Computed values

Formula & Space group & Method & Energy of formation [eV/atom] \\
\hline
tetragonal Al2Ni4Hf4SbAs & I-4 & HSE06 & -0.76 \\
monoclinic Os3RuTe4Se4 & C2/m & r2SCAN & -0.21 \\
monoclinic VBaAs2O8 & C2/m & r2SCAN & -2.10 \\
orthorhombic Ir5Mn & Cmmm & PBEsol & -0.10 \\